{"formula": "triclinic Co13Au2", "sg": "#2", "xc": "r2SCAN meta-GGA", "volume per atom [Å³/atom]": 12}
{"formula": "orthorhombic Ba2CoF6", "sg": "#64", "xc": "r2SCAN meta-GGA", "volume per atom [Å³/atom]": 15}
{"formula": "monoclinic CoAlGe", "sg": "#11", "xc": "r2SCAN meta-GGA", "volume per atom [Å³/atom]": 14}
{"formula": "In5As3S3", "sg": "Pmm2", "xc": "r²SCAN+rVV10", "volume per atom [Å³/atom]": 28}